Calculated properties

| crystal | symmetry | system | theory | remark | result |
|---|---|---|---|---|---|
| aqueous cleavage of the Zn-O bond of Zn(OH)(H2O)2-OZn(OH)(H2O)2 (a cluster model of an oxide of In, Ga, Zn or Sn, such as IGZO or ITO) by HO2⁻ (keeping its O-O bond) | - | plus 3 explicit H2O, etchant conc. 1 M, route beginning with attachment of the incoming group to the metal | ωB97M-V/SMD//B3LYP-D4 | this method missed its lab check; includes the metal's uptake of water; the metal may hold too few waters; forms with a further bridge, which can be much lower, were left out | ΔG of the reactant complex vs. separated reactants (25 °C) -26.8 kJ/mol; Gibbs free energy of the first transition state (Zn-O bond formation and H transfer) relative to the separated reactants at 25 °C -19.4 kJ/mol; ΔG of the intermediate vs. separated reactants (bond intact, new ligand other than H2O on the metal, 25 °C) -27.6 kJ/mol; Gibbs free energy of TS2 (Zn–O bond cleavage) relative to the separated reactants at 25 °C -4.0 kJ/mol; Gibbs energy ΔG of the post-reactive complex relative to the reactants at infinite separation (25 °C) -12.6 kJ/mol |
| wurtzite AlN alloyed with Ca and Si at 8.33% and 8.33% of the cation sites, respectively | - | (0001) film, εxx = εyy = 0%, single SQS cell (Al40Ca4Si4N48) | HSE06 on r²SCAN+rVV10 geometries | this method missed its lab check | calculated band gap Eg (counting any defect levels) 4.39 eV |
| alpha-Al2O3 | - | germanium substitutional on aluminum neighboring a missing aluminum atom, Q = 0, S = 1, ~C1 | PBEsol on HSE06 geometries | the ground state is unsure | summed spin population Σρ(Al) -0.01 electrons; summed spin population Σρ(Ge) 0.00 electrons; summed spin population Σρ(O) 2.01 electrons |
| hydroxylated m-ZrO2(-111) with 4.5 bridging OH/nm² | - | band of the antisymmetric Mo-O stretch of O bonded to Mo and Zr (2 modes per cell) at the reacting site after the step O-H* + MoO2Cl2 → O-MoO2Cl* + HCl, 1.3 nm² per periodic cell | PBEsol | not checked against measurements; the product may have lower forms | infrared intensity per cell for polarization perpendicular to the surface 37 km/mol |
| gaseous SiPh⁻ | - | triplet, anion of: phenylsilicon | ωB97M-V//ωB97X-D3(BJ) | the singlet is spin-contaminated, so the true gap is probably about twice this | electronic energy of the singlet state with respect to the triplet state 0.24 eV |
| the Ti adatom on Si-terminated C49 TiSi2(010) | - | ideal cut, lowest-energy termination | r²SCAN | this method missed its lab check on pure metals' adatoms; its lowest form is Si vacancy plus Ti on Si's site plus 2 × Si adatom; a lower path may exist; this ideal face wouldn't be stable in equilibrium | transition-state energy relative to the unreconstructed defect for migration perpendicular to [100] 0.22 eV |
| Ti-doped antipolar orthorhombic Pbca Hf0.5Zr0.5O2 with 3.12% of the cation sites occupied by Ti | - | σ = 0, single SQS configuration, Zr16Hf15TiO64 | LDA | not checked against measurements | min(apc, bpc, cpc) 4.958 Å; second-longest pseudocubic lattice parameter 5.008 Å; longest pseudocubic lattice parameter 5.186 Å |
| IrF5 on Ir(111) | - | - | detailed balance with unit sticking on rev-vdW-DF2 | this method missed its lab check on binding energies | log10(kd/s⁻¹) for desorption at 200 °C -19.7; log10(kd/s⁻¹) for desorption at 300 °C -13.1; log10(kd/s⁻¹) for desorption at 400 °C -8.5 |
| single Mn adatom on freestanding graphene with one C vacancy, lattice expanded 2% in both in-plane directions | - | - | RPBE on r²SCAN+rVV10 geometries | not checked against measurements | ΔE‡ for passage through the sheet, relative to the landing site 2.28 eV |
| aqueous SiH2F-GeH3 + F⁻ reaction (Si–Ge cleavage, SiGe cluster model) | - | 1 M etchant, 3 more waters treated explicitly, associative channel | ωB97M-V/SMD//B3LYP-D4 | this method missed its lab check; ωB97M-V's barriers for Ge and SiGe are far above those from measured etch rates | electronic part (gas phase) of the Gibbs activation barrier at 25 °C 60.2 kJ/mol; continuum solvation contribution to the Gibbs energy of activation at 25 °C -15.7 kJ/mol; zero-point energy contribution to the Gibbs free energy of activation at 25 °C -0.8 kJ/mol; thermal enthalpy contribution to ΔG‡ at 25 °C -3.3 kJ/mol; entropy term (-TΔS) of the free energy barrier at 25 °C 6.9 kJ/mol |
| gas-phase reaction TiCl4 → TiCl3 + Cl | - | - | optB88-vdW//PBE0-D3(BJ) | - | ΔH_298K of reaction 411.8 kJ/mol |
| α-GeTe | R3m | interstitial Ru, in the growth that favours it most, with chemical potentials relative to the elements of -1.07 eV for Ru | r²SCAN+rVV10 with HSE06 band edges | a lower state may be missing; not checked against measurements | formation energy (charge +1, Fermi level at VBM) 2.42 eV; formation energy (charge 0, Fermi level at VBM) 2.45 eV; formation energy (charge -1, Fermi level at VBM) 2.84 eV; formation energy (charge -2, Fermi level at VBM) 3.34 eV; formation energy ΔEf with the Fermi level at the center of the bandgap 2.45 eV |